Calculated properties

formula & space group & case & method & S–Si separation averaged over 3 neighbours of the defect's sulfur atom (64-site supercell, single-k-point sampling) [Å] & total spin magnetic moment [μB] \\
\hline
diamond cubic Si & Fd-3m & S on Si's site next to Se on Si's site, charge +2, C3v symmetry & r2SCAN meta-GGA & 2.283 & 0 \\